clean amorphous InGaZnO4 surface, surface In atom (bonded to 3 O, and to C of the adsorbate; 0.5 Å below the adsorbate-free surface's top heavy atom) beside reacted (3-dimethylaminopropyl)dimethylindium (split into C6H15InN (on O) and CH3 (on In)), coverage 0.86 per nm²
functional: r2SCAN+rVV10
remark: one small patch, and a learned potential made the glass; other products may be lower
shortest bond length In-O: 2.02 Å
longest bond length In-O: 2.16 Å
bond length In-C (to the adsorbate): 2.17 Å